First-principles data

formula; space group; case; theory; remark; result
Ta2Si3C4Ge; I-4m2; -; GGA-PBEsol; -; density of states within about 0.2 eV of the Fermi level 0.550 states/eV per atom
SnHfSSe3; P3m1; -; PET-OMat-S+D3(BJ) (machine-learned potential); without LO-TO splitting; highest zone-center phonon 320 cm-1
hexagonal Be5Sc; P6/mmm; -; PBEsol+SOC; -; density of states within about 0.2 eV of the Fermi level 0.282 states/eV per atom
cubic K2NbRuO6; Fm-3m; -; SevenNet-0 (machine-learned potential); -; formation energy -1.85 eV/atom
tetragonal YCuMnGe2; I-4m2; -1.5% uniaxial strain along [110]; r2SCAN+rVV10; -; magnetic moment 0.74 μB/atom
hexagonal AlAu; P-6m2; 3 + 3 superlattice; SCAN+rVV10; -; volume 16.7 Å³/atom
trigonal SnSi3Ge4; P3m1; at 1 GPa; GGA-PBEsol; without LO-TO splitting; highest zone-center phonon 455 cm-1
trigonal Al2PAs; P3m1; at 2 GPa; r²SCAN; -; change in volume -2.265 %